DFT results

According to DFT (r2SCAN), CoAs2(010) surface [No. 14] (As termination above Co) has an E_surf of 1.36 J/m².